{"compound": "amorphous In-Zn mixed oxide with a molar In-to-Zn ratio of 1:1", "system": "In atom (neighbours O at 2.04, 2.13, 2.16, 2.25 and 2.33 Å; nearest metal Zn at 3.01 Å; 5.35 Å from the defect) at an O vacancy (charge +1; the missing O was bonded to 2 In and 1 Zn; nearest metals In at 2.0 Å, Zn at 2.1 Å, In at 2.3 Å, In at 3.1 Å and Zn at 3.8 Å)", "method": "LAK on r2SCAN geometries", "remark": "a learned potential made the glass; it may ionize in a larger cell; this form is never the stable one in HSE06", "s contribution to the local spin moment in the PAW sphere [electrons]": 0.002, "p-projected spin density integrated over the atomic PAW sphere [electrons]": 0.001, "d-orbital spin population in the atom's PAW sphere [electrons]": 0.000}
{"compound": "amorphous 1:3:6 indium-gallium-zinc oxide", "system": "O atom (neighbours Ga at 1.80 Å (which has 3 O), Ga at 1.89 Å (4 O), Zn at 2.13 Å (4 O); 2.6 Å from the defect) at an O vacancy (charge +1; the missing O was bonded to 1 Ga and 3 Zn; nearest metals Ga at 1.8 Å, Zn at 1.9 Å, Zn at 2.1 Å, Zn at 2.6 Å and Ga at 3.1 Å)", "method": "HSE06 on r2SCAN geometries", "remark": "a learned potential made the glass; this form is never the stable one in HSE06", "s contribution to the local spin moment in the PAW sphere [electrons]": 0.012, "p-projected spin density integrated over the atomic PAW sphere [electrons]": 0.074}
{"compound": "a-InGaZnO4 cooled at a rate of 270 × 10¹² K/s", "system": "Zn atom (neighbours O at 1.88, 2.02, 2.04 and 2.13 Å; H at 1.70 Å; nearest metal Zn at 2.71 Å; 1.7 Å from the defect) at interstitial H (charge 0; as H on metal; nearest metals Zn at 1.7 Å, Zn at 1.7 Å, Zn at 2.6 Å, Zn at 2.7 Å and Zn at 3.0 Å)", "method": "HSE06 on r2SCAN geometries", "remark": "a learned potential made the glass; this form is never the stable one in HSE06", "s contribution to the local spin moment in the PAW sphere [electrons]": -0.006, "p-projected spin density integrated over the atomic PAW sphere [electrons]": -0.002, "d-orbital spin population in the atom's PAW sphere [electrons]": 0.064}
{"compound": "amorphous 1:4:1 indium-gallium-zinc oxide", "system": "Ga atom (neighbours O at 1.86, 1.88, 2.14, 2.14 and 2.33 Å; nearest metal Ga at 2.68 Å; 3.41 Å from the defect) at an O vacancy holding one H (charge 0; as H on metal; the missing O was bonded to 2 Ga; nearest metals Ga at 1.8 Å, Ga at 2.5 Å, Zn at 2.7 Å, Ga at 2.8 Å and Zn at 3.0 Å)", "method": "LAK on r2SCAN geometries", "remark": "a learned potential made the glass; this form is never the stable one in HSE06", "s contribution to the local spin moment in the PAW sphere [electrons]": 0.028, "p-projected spin density integrated over the atomic PAW sphere [electrons]": 0.026, "d-orbital spin population in the atom's PAW sphere [electrons]": 0.014}